Computed values

rVV10 run on O1-NiO2 (P-3m1, trigonal), uniaxially strained by +0.8% along [1-100] (remark: doubtful: it relaxed to a cell whose proportions differ from the given one's by over 8%) finished: calculated E_g = 0.6 eV
PBE0 run on ordered In0.25Ga0.25Al0.5N (C2/m, monoclinic), at 4 gigapascals (remark: without LO-TO splitting) finished: top zone-centre optical mode = 734 cm⁻¹
evGW0@r2SCAN run on CsBrF2 (Pnnm) finished: calculated direct band gap = 8.251 eV
OFR2 run on Mg5Ni (P4/mmm) finished: heat of formation = 0.0 eV per atom
DFT (r2SCAN) run on In4AlSb5 (I-4m2) finished: cell volume per atom = 34 Å³ per atom
DFT (r2SCAN) run on ordered SrS0.2Se0.8 (I4/mmm, tetragonal), at 1 gigapascals finished: static ε_r = 10
hybrid DFT (HSE06) run on BiInK2Br6 (R3, rhombohedral) finished: heat of formation = -1.3 eV per atom
HISS run on MgPb4S5 (R-3m, rhombohedral), at 2 gigapascals finished: calculated E_g = 0.8 eV
PET-OMat-S (machine-learned potential) run on Ag2SrGeSi (I4mm, tetragonal) finished: bulk elastic modulus = 63 GPa
DFT (r2SCAN) run on Cu3LaSi (P4mm, tetragonal) finished: electronic density of states near the Fermi level (within about 0.2 eV) = 0.550 states/eV per atom, ħω_p (directional average) = 4.697 eV, in-plane Drude plasma frequency = 4.122 eV, unscreened plasma frequency along c = 5.674 eV, direction-averaged ρλ = 12.54 10⁻¹⁶ Ω m², basal-plane ρλ = 13.97 10⁻¹⁶ Ω m²
rVV10 run on Cu2SiO3 (Cmc2_1, orthorhombic), -0.8% isotropic strain within the (100) plane finished: longest Cu bond length in the first coordination shell = 1.895 Å, out-of-plane strain ε_⊥ for the (100) orientation = 1.173 %
DFT (r2SCAN) run on SnSc4N2S (P-6m2, hexagonal) finished: ρ_ph(300 K) in the ab plane = 16.95 uOhm cm, ρ_c (phonon-limited, 300 K) = 226.1 uOhm cm, electron-phonon mass enhancement parameter λ = 0.271, electron mean free path (EMFP) at room temperature = 7.883 nm